Calculated properties

At the r²SCAN+rVV10 level, BaZnTiSe4 in #125 shows a 298 K rms displacement ⟨u_c²⟩^(1/2) of selenium atoms of 0.106 Å and a root mean square atomic displacement (Se, ⊥ c, 298 K) of 0.122 Å.
According to DFT-r2SCAN, lutetium dititanate in #12 has an rms displacement of O along the a axis at 298 K of 0.091 Å, a root-mean-square displacement of oxygen atoms along b at 298 K of 0.108 Å and a 298 K rms displacement ⟨u_c²⟩^(1/2) of oxygen atoms of 0.102 Å.